With PET-OMat-S (machine-learned potential), we obtain for CoNiCuIn [F-43m] a cell volume per atom of 13.4 Å³/atom.

Calculations on ReRh [P4/mmm] (uniaxially strained by -1% along [110]) with PET-OMAD-S (machine-learned potential) yield a cell volume per atom of 13.9 Å³/atom.